With rev-vdW-DF2, we obtain for Mo2O2ICl7 (space group P1) an average volume per atom of 24.1 Å³ per atom.